Simulation summary

formula & symmetry & functional & result \\
\hline
AlCaOP & #26 & r²SCAN & number of electrons in occupied 3p states per Al atom 1.3; barycentre of the filled part of the Al 3p band referenced to the valence band edge E$_v$ -5.05 eV; number of electrons in occupied 3p states per P atom 4.5; barycentre of the filled part of the P 3p band referenced to the valence band edge E$_v$ -1.46 eV; number of electrons in occupied 2p states per O atom 5.3; barycentre of the filled part of the O 2p band referenced to the valence band edge E$_v$ -4.82 eV \\
Pb2In3SbS8 & R3m & r2SCAN+rVV10 & number of electrons in occupied 5s states per Sb atom 1.8; barycentre of the filled part of the Sb 5s band referenced to the valence band edge E$_v$ -8.61 eV; number of electrons in occupied 5p states per Sb atom 2.5; number of electrons in occupied 3p states per S atom 4.7; barycentre of the filled part of the S 3p band referenced to the valence band edge E$_v$ -2.44 eV \\